{"compound": "amorphous InGaZnO4", "system": "O atom (neighbours Zn at 1.87 Å (which has 4 O), Zn at 1.90 Å (3 O), In at 2.04 Å (6 O); 3.32 Å from the defect) at an O vacancy (charge +1; the missing O was bonded to 2 In and 2 Zn; nearest metals Zn at 1.9 Å, In at 2.1 Å, In at 2.4 Å, Ga at 3.0 Å and Zn at 3.4 Å)", "method": "DFT-r2SCAN", "remark": "not checked against measurements; a learned potential made the glass; it may ionize in a larger cell; this form is never the stable one in HSE06", "isotropic hyperfine interaction constant of the ¹⁷O nucleus [MHz]": -51.4, "¹⁷O HFC tensor principal value of least magnitude [MHz]": -43.5, "intermediate-magnitude ¹⁷O A-tensor principal component [MHz]": -43.7, "¹⁷O hyperfine principal value (largest in magnitude) [MHz]": -67.0}